Simulation summary

We ran LAK on r2SCAN geometries on an O atom (neighbours Ga at 1.94 Å (which has 5 O), In at 2.16 Å (6 O), In at 2.20 Å (4 O), In at 2.21 Å (5 O); 3.19 Å from the defect) at an O vacancy holding one H (charge 0; as H on metal; the missing O was bonded to 1 In, 1 Ga and 1 Zn; nearest metals Ga at 1.9 Å, Zn at 2.3 Å, In at 2.3 Å, Zn at 2.7 Å and In at 3.2 Å) in low-density a-InGaZnO4 (ρ = 5.24 g/cm³) (remark: a learned potential made the glass; it may ionize in a larger cell; this form is never the stable one in HSE06) and found that its atomic s spin population ρ_s in the PAW sphere is 0.009 electrons and its n_p↑ − n_p↓ within the atomic PAW sphere is 0.050 electrons.